We ran PBE on tetragonal ordered Cu3P0.5As0.5 (space group P4/mmm, tetragonal) and found that its calculated band gap is 0.00 eV. When monoclinic TiSe2O6 (space group P2_1/c, monoclinic) (under biaxial strain of -3% in the (100) plane) is calculated with PBE (remark: without LO-TO splitting), the top optical phonon is 874 cm⁻¹. We ran PBE on rock-salt vanadium carbide (in the unit cell of VN) and found that its mean distance to the nearest neighbour is 2.060 Å and its mean distance from the C site to its 6 nearest neighbours is 2.060 Å. When orthorhombic YCrB3C (space group Pbam, orthorhombic) is calculated with PBE, the energy of formation is -0.45 eV per atom.